Simulation summary

crystal, space group, system, functional, remark, result
calcium monosilicide (CaSi), Cmcm, "single Si self-diffusion hop by the vacancy mechanism, migration path of 3.9 Å, initial-to-final site vector (0, 0, -1) in crystal coordinates", LAK + a wind-force scattering model, the same calculation in r2SCAN missed its lab check, "electron-wind coefficient K, the wind's effective charge times the resistivity (negative if pushed along the electron flow) (current along the jump) -488 μΩ cm"
silver (Ag), Fm-3m, "Zr solute–vacancy exchange jump into a neighboring Ag site, migration path of 2.9 Å, initial-to-final site vector (0, 0.5, 0.5) in crystal coordinates", LAK + a wind-force scattering model, the same calculation in r2SCAN missed its lab check; may depend on the cell's size, "electron-wind coefficient K, the wind's effective charge times the resistivity (negative if pushed along the electron flow) (current along the jump) -770 μΩ cm"
palladium silicide (Pd2Si), P-62m, "single Pd self-diffusion hop by the vacancy mechanism, migration path starting at Pd on 3f and ending at Pd on 3g, path vector -0.34a + 0b + 0.5c, length 2.82 Å", PBEsol + a wind-force scattering model, "the same calculation in r2SCAN missed its lab check; the crystal distorts easily, so it may depend on the cell; its sign is often wrong in transition metals", "electron-wind coefficient K, the wind's effective charge times the resistivity (negative if pushed along the electron flow) (current along the jump) -208 μΩ cm"
Al8Mo3, C2/m, "single Mo self-diffusion hop by the vacancy mechanism, Mo(4i) → equivalent site, d = 3.33 Å, fractional (Δx, Δy, Δz) = (-0.19, 0, -0.32), cell angle β = 101°", PBEsol + a wind-force scattering model, "the same calculation in r2SCAN missed its lab check; the scattering model may not suit this case; may be far off, as the crystal has few carriers; the calculated sign isn't robust; its sign is often wrong in transition metals", "electron-wind coefficient K, the wind's effective charge times the resistivity (negative if pushed along the electron flow) (current along the jump) 3511 μΩ cm"
scandium monosilicide (ScSi), Cmcm, "single Si self-diffusion hop by the vacancy mechanism, migration path of 3.67 Å, initial-to-final site vector (0, 0, -1) in crystal coordinates", r2SCAN + a wind-force scattering model, this method missed its lab check; not relaxed in its magnetic state; its sign is often wrong in transition metals, "electron-wind coefficient K, the wind's effective charge times the resistivity (negative if pushed along the electron flow) (current along the jump) -243 μΩ cm"
Re2Al, I4/mmm, "single Re self-diffusion hop by the vacancy mechanism, migration path of 2.62 Å, initial-to-final site vector (-0.5, 0.5, -0.16) in crystal coordinates", RPBE + a wind-force scattering model, the same calculation in r2SCAN missed its lab check; not relaxed in its magnetic state; its sign is often wrong in transition metals, "electron-wind coefficient K, the wind's effective charge times the resistivity (negative if pushed along the electron flow) (current along the jump) -288 μΩ cm"
hafnium monosilicide (HfSi), Pnma, "single Si self-diffusion hop by the vacancy mechanism, migration path of 3.63 Å, initial-to-final site vector (0.5, 0, -0.22) in crystal coordinates", LAK + a wind-force scattering model, the same calculation in r2SCAN missed its lab check; its sign is often wrong in transition metals, "electron-wind coefficient K, the wind's effective charge times the resistivity (negative if pushed along the electron flow) (current along the jump) 109 μΩ cm"
hafnium disilicide (HfSi2), Cmcm, "single Si self-diffusion hop by the vacancy mechanism, jump distance 3.41 Å, (Δx, Δy, Δz) = (-0.5, 0.2, 0) fractional, start: Si on 4c, dNN(Si-Si) = 2.58 Å, end: Si on 4c, dNN(Si-Si) = 2.39 Å", RPBE + a wind-force scattering model, the same calculation in r2SCAN missed its lab check; its sign is often wrong in transition metals, "electron-wind coefficient K, the wind's effective charge times the resistivity (negative if pushed along the electron flow) (current along the jump) -58 μΩ cm"
palladium monosilicide (PdSi), Pnma, "single Si self-diffusion hop by the vacancy mechanism, migration path of 2.76 Å, initial-to-final site vector (-0.35, -0.5, -0.14) in crystal coordinates", r2SCAN + a wind-force scattering model, this method missed its lab check; its sign is often wrong in transition metals, "electron-wind coefficient K, the wind's effective charge times the resistivity (negative if pushed along the electron flow) (current along the jump) -130 μΩ cm; electron-wind coefficient K, the wind's effective charge times the resistivity (negative if pushed along the electron flow) (current along a) -88 μΩ cm; electron-wind coefficient K, the wind's effective charge times the resistivity (negative if pushed along the electron flow) (current along b) -192 μΩ cm"
Al, Fm-3m, "jump of one solute V atom into a neighboring Al vacancy, 2.83 Å jump with fractional vector 0, 0.5, 0.5", RPBE + a wind-force scattering model, the same calculation in r2SCAN missed its lab check; not relaxed in its magnetic state, "electron-wind coefficient K, the wind's effective charge times the resistivity (negative if pushed along the electron flow) (current along the jump) -959 μΩ cm"
niobium (Nb), Im-3m, "Re solute–vacancy exchange jump into a neighboring Nb site, migration path of 2.86 Å, initial-to-final site vector (0.5, 0.5, 0.5) in crystal coordinates", RPBE + a wind-force scattering model, the same calculation in r2SCAN missed its lab check; its sign is often wrong in transition metals, "electron-wind coefficient K, the wind's effective charge times the resistivity (negative if pushed along the electron flow) (current along the jump) 105 μΩ cm"
Ta, Im-3m, "jump of one solute Zn atom into a neighboring Ta vacancy, 2.86 Å jump with fractional vector 0.5, 0.5, 0.5", r2SCAN + a wind-force scattering model, this method missed its lab check; its sign is often wrong in transition metals, "electron-wind coefficient K, the wind's effective charge times the resistivity (negative if pushed along the electron flow) (current along the jump) 64 μΩ cm"
Al3Zr, Pm-3m, "jump of one host Al atom into a neighboring Al vacancy, 2.89 Å jump with fractional vector 0.5, 0.5, 0", r2SCAN + a wind-force scattering model, this method missed its lab check; its sign is often wrong in transition metals, "electron-wind coefficient K, the wind's effective charge times the resistivity (negative if pushed along the electron flow) (current along the jump) -42 μΩ cm"
Al6Re, Cmcm, "jump of one host Al atom into a neighboring Al vacancy, 2.74 Å jump with fractional vector -0.36, 0, 0, from the 8g Al site to an equivalent one", PBEsol + a wind-force scattering model, the same calculation in r2SCAN missed its lab check; its sign is often wrong in transition metals, "electron-wind coefficient K, the wind's effective charge times the resistivity (negative if pushed along the electron flow) (current along the jump) 99 μΩ cm"
Al3Ni, Pnma, "jump of one host Al atom into a neighboring Al vacancy, 2.73 Å jump with fractional vector 0.16, 0.11, 0.5, from the 8d Al site to an equivalent one", r2SCAN + a wind-force scattering model, this method missed its lab check; the calculated sign isn't robust; its sign is often wrong in transition metals, "electron-wind coefficient K, the wind's effective charge times the resistivity (negative if pushed along the electron flow) (current along the jump) -18 μΩ cm; electron-wind coefficient K, the wind's effective charge times the resistivity (negative if pushed along the electron flow) (current along c) 13 μΩ cm"
molybdenum (Mo), Im-3m, "Ir solute–vacancy exchange jump into a neighboring Mo site, migration path of 2.73 Å, initial-to-final site vector (0.5, 0.5, 0.5) in crystal coordinates", RPBE + a wind-force scattering model, the same calculation in r2SCAN missed its lab check; its sign is often wrong in transition metals, "electron-wind coefficient K, the wind's effective charge times the resistivity (negative if pushed along the electron flow) (current along the jump) -211 μΩ cm"
iridium (Ir), Fm-3m, "Cu solute–vacancy exchange jump into a neighboring Ir site, migration path of 2.72 Å, initial-to-final site vector (0, 0.5, 0.5) in crystal coordinates", RPBE + a wind-force scattering model, the same calculation in r2SCAN missed its lab check; the calculated sign isn't robust; its sign is often wrong in transition metals, "electron-wind coefficient K, the wind's effective charge times the resistivity (negative if pushed along the electron flow) (current along the jump) 5 μΩ cm"
Al3Li, Pm-3m, "single Li self-diffusion hop by the vacancy mechanism, migration path of 4 Å, initial-to-final site vector (1, 0, 0) in crystal coordinates", RPBE + a wind-force scattering model, the same calculation in r2SCAN missed its lab check; the calculated sign isn't robust, "electron-wind coefficient K, the wind's effective charge times the resistivity (negative if pushed along the electron flow) (current along the jump) -14 μΩ cm"
RhSi, Pnma, "jump of one host Rh atom into a neighboring Rh vacancy, 3.09 Å jump with fractional vector 0, -1, 0", r2SCAN + a wind-force scattering model, "this method missed its lab check; may be far off, as the crystal has few carriers; its sign is often wrong in transition metals", "electron-wind coefficient K, the wind's effective charge times the resistivity (negative if pushed along the electron flow) (current along the jump) -109 μΩ cm"
HfAl, Cmcm, "single Al self-diffusion hop by the vacancy mechanism, migration path of 3.25 Å, initial-to-final site vector (1, 0, 0) in crystal coordinates", RPBE + a wind-force scattering model, the same calculation in r2SCAN missed its lab check; its sign is often wrong in transition metals, "electron-wind coefficient K, the wind's effective charge times the resistivity (negative if pushed along the electron flow) (current along the jump) 120 μΩ cm"
ZrAl, Cmcm, "jump of one host Al atom into a neighboring Al vacancy, 4.28 Å jump with fractional vector 1, -0.14, 0.5", RPBE + a wind-force scattering model, the same calculation in r2SCAN missed its lab check; not relaxed in its magnetic state; may depend on the cell's size; another atom leaves its site on the way; its sign is often wrong in transition metals, "electron-wind coefficient K, the wind's effective charge times the resistivity (negative if pushed along the electron flow) (current along the jump) -113 μΩ cm"
ruthenium (Ru), P6_3/mmc, "Mo solute–vacancy exchange jump into a neighboring Ru site, migration path of 2.64 Å, initial-to-final site vector (0.33, 0.67, 0.5) in crystal coordinates", r2SCAN + a wind-force scattering model, this method missed its lab check; its sign is often wrong in transition metals, "electron-wind coefficient K, the wind's effective charge times the resistivity (negative if pushed along the electron flow) (current along the jump) 158 μΩ cm; electron-wind coefficient K, the wind's effective charge times the resistivity (negative if pushed along the electron flow) (current along c) 159 μΩ cm; electron-wind coefficient K, the wind's effective charge times the resistivity (negative if pushed along the electron flow) (current across c) 155 μΩ cm"
pentamolybdenum trisilicide (Mo5Si3), I4/mcm, "single Si self-diffusion hop by the vacancy mechanism, atom moving 3.79 Å from the Si(8h) to the Si(4a) position, Δr = (-0.17, -0.33, 0.25) in units of the cell vectors", RPBE + a wind-force scattering model, the same calculation in r2SCAN missed its lab check; its sign is often wrong in transition metals, "electron-wind coefficient K, the wind's effective charge times the resistivity (negative if pushed along the electron flow) (current along the jump) 118 μΩ cm"
gold (Au), Fm-3m, "Pt solute–vacancy exchange jump into a neighboring Au site, migration path of 2.92 Å, initial-to-final site vector (0, 0.5, 0.5) in crystal coordinates", PBEsol + a wind-force scattering model, the same calculation in r2SCAN missed its lab check, "electron-wind coefficient K, the wind's effective charge times the resistivity (negative if pushed along the electron flow) (current along the jump) -138 μΩ cm"
rhodium metal (Rh), Fm-3m, "Ta solute–vacancy exchange jump into a neighboring Rh site, migration path of 2.69 Å, initial-to-final site vector (0, 0.5, 0.5) in crystal coordinates", LAK + a wind-force scattering model, the same calculation in r2SCAN missed its lab check; its sign is often wrong in transition metals, "electron-wind coefficient K, the wind's effective charge times the resistivity (negative if pushed along the electron flow) (current along the jump) 88 μΩ cm"
copper (Cu), Fm-3m, "Re solute–vacancy exchange jump into a neighboring Cu site, migration path of 2.53 Å, initial-to-final site vector (0, 0.5, 0.5) in crystal coordinates", r2SCAN + a wind-force scattering model, this method missed its lab check; not relaxed in its magnetic state, "electron-wind coefficient K, the wind's effective charge times the resistivity (negative if pushed along the electron flow) (current along the jump) -831 μΩ cm"
yttrium monosilicide (YSi), Cmcm, "single Si self-diffusion hop by the vacancy mechanism, migration path of 2.5 Å, initial-to-final site vector (0, -0.15, -0.5) in crystal coordinates", RPBE + a wind-force scattering model, the same calculation in r2SCAN missed its lab check; not relaxed in its magnetic state; its sign is often wrong in transition metals, "electron-wind coefficient K, the wind's effective charge times the resistivity (negative if pushed along the electron flow) (current along the jump) 84 μΩ cm"
Al5Mo, R-3c, "single Al self-diffusion hop by the vacancy mechanism, 2.71 Å hop from the 12c to the 18e Wyckoff position of Al, displacement (0.34, 0, 0.08) in fractional coordinates", PBEsol + a wind-force scattering model, the same calculation in r2SCAN missed its lab check; the calculated sign isn't robust; its sign is often wrong in transition metals, "electron-wind coefficient K, the wind's effective charge times the resistivity (negative if pushed along the electron flow) (current along the jump) -14 μΩ cm"
zirconium disilicide (ZrSi2), Cmcm, "single Zr self-diffusion hop by the vacancy mechanism, migration path of 3.67 Å, initial-to-final site vector (0, 0, -1) in crystal coordinates", LAK + a wind-force scattering model, the same calculation in r2SCAN missed its lab check; its sign is often wrong in transition metals, "electron-wind coefficient K, the wind's effective charge times the resistivity (negative if pushed along the electron flow) (current along the jump) -259 μΩ cm"
Cu3Al, Pmmn, "single Cu self-diffusion hop by the vacancy mechanism, Cu(2b) → Cu(4e), jump distance 2.57 Å, fractional vector (0, -0.25, 0.5), cell setting with a < b", LAK + a wind-force scattering model, the same calculation in r2SCAN missed its lab check, "electron-wind coefficient K, the wind's effective charge times the resistivity (negative if pushed along the electron flow) (current along the jump) -124 μΩ cm"
pentatungsten trisilicide (W5Si3), I4/mcm, "single W self-diffusion hop by the vacancy mechanism, W(16k) → W(4b) hop, distance 3.02 Å, jump vector (0.08, 0.28, -0.25) in fractional coordinates", RPBE + a wind-force scattering model, the same calculation in r2SCAN missed its lab check; its sign is often wrong in transition metals, "electron-wind coefficient K, the wind's effective charge times the resistivity (negative if pushed along the electron flow) (current along the jump) -104 μΩ cm"
OsSi, Pm-3m, "jump of one host Os atom into a neighboring Os vacancy, 2.94 Å jump with fractional vector 1, 0, 0", r2SCAN + a wind-force scattering model, this method missed its lab check; the scattering model may not suit this case; its sign is often wrong in transition metals, "electron-wind coefficient K, the wind's effective charge times the resistivity (negative if pushed along the electron flow) (current along the jump) -612 μΩ cm"